Within ωB97M-V/SMD//B3LYP-D4, the first transition state in the aqueous cleavage of the Si-O bond of Si(OSiH3)(OH)2-OSiH3 (a cluster model of SiO2) by H2O2 (keeping its O-O bond) (3 further explicit waters, etchant at 1 mol/L, associative path; at this point: Si-O forms and H transfer) is found to have a Si-O Wiberg bond order (bond to the leaving group) of 0.64, an intrinsic atomic orbital charge on the central Si of 1.86 e, an intrinsic atomic orbital charge on the leaving O of -1.00 e and a Si-O Wiberg bond order (forming bond) of 0.38.